Q: What does PBEsol give for randomly distributed substitutional Co on Ti sites in TiSi2 (Fddd, #70) (11.9 per 100 lattice sites, or 36% of the Ti sites)?
A: The root-mean-square displacement of the atoms from their lattice sites is 0.18 Å and the largest principal strain against the perfect crystal at equal volume (in any cell, uncertain by up to 2 points) is 2.2 %.